Task: estimate the r2SCAN+rVV10 result for Mg_Zn–V_O complex at the 180° (21-30) domain wall in wurtzite ZnO (IDB*-type boundary kinked every 2½ cells, advancing by displacement of its kinks, defect in the 0 charge state occupying (0.333, 0.667, 0) and (0.333, 0.667, -0.5) of the non-polar parent structure's cell, 89 Å² of wall per defect).
Answer: distance from Mg to its nearest bonded neighbor at the lowest-energy domain-wall site 1.92 angstrom, Bader atomic charge of Mg in the minimum-energy configuration at the domain wall 1.73 e, shortest Mg bond length in the preferred domain 1.95 angstrom and Bader charge on Mg in the energetically favoured domain 1.73 e

Task: estimate the r2SCAN+rVV10 result for Mg_Al at the 180° (10-10) domain wall in wurtzite AlN (IDB*-type zigzag wall, +4% biaxial c-plane strain, defect charge -1, wall area per defect 94 Å²).
Answer: distance from Mg to its nearest bonded neighbor at the lowest-energy domain-wall site 2.06 angstrom, Bader atomic charge of Mg in the minimum-energy configuration at the domain wall 1.70 e, shortest Mg bond length in the preferred domain 2.07 angstrom and Bader charge on Mg in the energetically favoured domain 1.70 e

Task: estimate the r2SCAN+rVV10 result for Mg substituting for Ga paired with O substituting for N at the 180° domain wall on (21-30) in wurtzite GaN (IDB*-type boundary kinked every 2½ cells, advancing by displacement of its kinks, defect in the 0 charge state occupying (0.333, 0.667, 0) and (-0.333, 0.333, 0) of the non-polar parent structure's cell, 87 Å² of wall per defect).
Answer: distance from Mg to its nearest bonded neighbor at the lowest-energy domain-wall site 2.00 angstrom, Bader atomic charge of Mg in the minimum-energy configuration at the domain wall 1.70 e, distance from O to its nearest bonded neighbor at the lowest-energy domain-wall site 1.92 angstrom, Bader atomic charge of O in the minimum-energy configuration at the domain wall -1.42 e, shortest Mg bond length in the preferred domain 2.01 angstrom and Bader charge on Mg in the energetically favoured domain 1.70 e